crystal	space group	case	method	result
trigonal PtSnTiSe6	P312	sheet, 2-layer-thick film	r2SCAN+rVV10	average nearest-neighbor distance 2.534 Å; thickness d from the bottommost to the topmost atom 9.109 Å; average spacing between neighboring layers 6.130 Å
beta-niobium subcarbide(11-20)	-	8.1 Å thick film	r2SCAN	average nearest-neighbor distance 2.132 Å; film thickness measured between the outermost atomic centers 6.858 Å; shortest interatomic distance 2.043 Å
orthorhombic HgMgTe2(100)	Pmn21	4.6 Å thick film	HSE06	average nearest-neighbor distance 2.732 Å; film thickness measured between the outermost atomic centers 2.865 Å; shortest interatomic distance 2.721 Å
Rb2LiCrBr6	P-3m1	(10-10) surface, 18.9 Å film	HSE06	average nearest-neighbor distance 2.744 Å; film thickness measured between the outermost atomic centers 17.04 Å; shortest interatomic distance 2.511 Å
tetragonal AuZr2Ge2(100)	P4/mbm	3.4 Å thick film	r2SCAN	average nearest-neighbor distance 2.690 Å; film thickness measured between the outermost atomic centers 2.590 Å; shortest interatomic distance 2.595 Å
tetragonal Ga2SbS4(100)	I4/m	3.6 Å thick film	r2SCAN	average nearest-neighbor distance 2.344 Å; film thickness measured between the outermost atomic centers 2.254 Å; shortest interatomic distance 2.265 Å
monoclinic Sn2Au2Sr3(001)	C2/m	15.1 Å thick film	r2SCAN	average nearest-neighbor distance 2.987 Å; film thickness measured between the outermost atomic centers 13.04 Å; shortest interatomic distance 2.704 Å
FeReP	-	(010) film, thickness ~8 Å, Co replacing the outermost Fe atoms	PBEsol	average nearest-neighbor distance 2.232 Å; thickness d from the bottommost to the topmost atom 5.760 Å; substituent–host nearest-neighbor distance in the film 2.189 Å
tetragonal VHf4N4(100)	I4/m	10.3 Å thick film	PBEsol	average nearest-neighbor distance 2.109 Å; film thickness measured between the outermost atomic centers 9.790 Å; shortest interatomic distance 1.934 Å
trigonal NiPd2Te6(10-10)	P-31m	11.9 Å thick film	r2SCAN	average nearest-neighbor distance 2.591 Å; film thickness measured between the outermost atomic centers 9.956 Å; shortest interatomic distance 2.543 Å
ZrF4	P21/c	(001) surface, 15.3 Å film	HSE06	average nearest-neighbor distance 2.026 Å; film thickness measured between the outermost atomic centers 16.13 Å; shortest interatomic distance 1.872 Å
Ba2CaReO6	I4/m	(100) surface, 11.8 Å film	r2SCAN	average nearest-neighbor distance 2.116 Å; film thickness measured between the outermost atomic centers 11.15 Å; shortest interatomic distance 1.788 Å
monoclinic Co2Ge3O8(100)	C2/m	4.8 Å thick film	HSE06	average nearest-neighbor distance 1.875 Å; film thickness measured between the outermost atomic centers 3.214 Å; shortest interatomic distance 1.868 Å
monoclinic Sr5S4Se(100)	C2/m	6.1 Å thick film	HSE06	average nearest-neighbor distance 2.758 Å; film thickness measured between the outermost atomic centers 4.542 Å; shortest interatomic distance 2.712 Å
monoclinic LuSeO3F(010)	P21/m	3.4 Å thick film	HSE06	average nearest-neighbor distance 1.857 Å; film thickness measured between the outermost atomic centers 2.480 Å; shortest interatomic distance 1.697 Å
Pb4S2SeTe	R-3m	(10-10) surface, 6.2 Å film	HSE06	average nearest-neighbor distance 2.764 Å; film thickness measured between the outermost atomic centers 6.689 Å; shortest interatomic distance 2.534 Å
hexagonal platinum(IV) sulfide (PtS2)	P63mc	sheet, 1-layer slab	r2SCAN+D3(BJ)	average nearest-neighbor distance 2.386 Å; thickness d from the bottommost to the topmost atom 2.490 Å; unit-cell parameter a 3.525 Å
KBiTe2	R-3m	(11-20) surface, 4.5 Å film	HSE06	average nearest-neighbor distance 3.018 Å; film thickness measured between the outermost atomic centers 2.342 Å; shortest interatomic distance 2.855 Å
Pt2Mo	-	(001) film, thickness ~12 Å, Ni replacing the outermost Pt atoms	PBEsol	average nearest-neighbor distance 2.602 Å; thickness d from the bottommost to the topmost atom 10.53 Å; substituent–host nearest-neighbor distance in the film 2.493 Å
TaB2	I41/amd	(100) surface, 4.8 Å film	r2SCAN	average nearest-neighbor distance 1.976 Å; film thickness measured between the outermost atomic centers 3.154 Å; shortest interatomic distance 1.770 Å
orthorhombic PtZr3N(110)	Cmcm	12.8 Å thick film	r2SCAN	average nearest-neighbor distance 2.327 Å; film thickness measured between the outermost atomic centers 11.75 Å; shortest interatomic distance 2.070 Å
monoclinic PdCsBr3(010)	C2/m	21.4 Å thick film	HSE06	average nearest-neighbor distance 2.686 Å; film thickness measured between the outermost atomic centers 19.84 Å; shortest interatomic distance 2.417 Å
ZrMoGe	Pnma	(001) surface, 16.6 Å film	r2SCAN	average nearest-neighbor distance 2.644 Å; film thickness measured between the outermost atomic centers 14.99 Å; shortest interatomic distance 2.560 Å
orthorhombic Ag2SiTe3(010)	Imm2	12.9 Å thick film	r2SCAN	average nearest-neighbor distance 2.589 Å; film thickness measured between the outermost atomic centers 10.93 Å; shortest interatomic distance 2.458 Å
tetragonal Al2Ni2Co(001)	I4/mmm	7.2 Å thick film	r2SCAN	average nearest-neighbor distance 2.414 Å; film thickness measured between the outermost atomic centers 5.649 Å; shortest interatomic distance 2.402 Å
trigonal ZnHgMg2S4(11-20)	P3m1	4.0 Å thick film	HSE06	average nearest-neighbor distance 2.333 Å; film thickness measured between the outermost atomic centers 2.348 Å; shortest interatomic distance 2.194 Å
cubic Mo3V(110)	Fm-3m	6.5 Å thick film	r2SCAN	average nearest-neighbor distance 2.632 Å; film thickness measured between the outermost atomic centers 4.285 Å; shortest interatomic distance 2.616 Å
hexagonal InKO2(11-20)	P63/mmc	6.6 Å thick film	HSE06	average nearest-neighbor distance 2.203 Å; film thickness measured between the outermost atomic centers 6.245 Å; shortest interatomic distance 2.017 Å
WMoGe2	-	(11-20) film, about 10 Å thick, with Si for the outermost Ge	PBEsol	average nearest-neighbor distance 2.484 Å; thickness d from the bottommost to the topmost atom 7.715 Å; substituent–host nearest-neighbor distance in the film 2.408 Å
Sr2CaI6	C2/m	sheet, 2 layers	HSE06+D3	average nearest-neighbor distance 3.215 Å; thickness d from the bottommost to the topmost atom 10.84 Å; average spacing between neighboring layers 7.205 Å
rhombohedral BiCsSTe(11-20)	R3m	10.9 Å thick film	HSE06	average nearest-neighbor distance 2.891 Å; film thickness measured between the outermost atomic centers 10.08 Å; shortest interatomic distance 2.510 Å
Cu3Ge	P63/mmc	(10-10) surface, 13.6 Å film	r2SCAN	average nearest-neighbor distance 2.534 Å; film thickness measured between the outermost atomic centers 12.16 Å; shortest interatomic distance 2.486 Å